| compound | space group | theory | D_calc [g cm⁻³] | avg. NN distance r_NN [Å] | unit cell dimension a [Å] | lattice constant c [Å] | avg. NN distance at the Sb site (6 neighbors) [Å] |
|---|---|---|---|---|---|---|---|
| TlPtSbO6 | P312 | r²SCAN | 9.044 | 2.031 | 5.266 | 4.719 | 1.996 |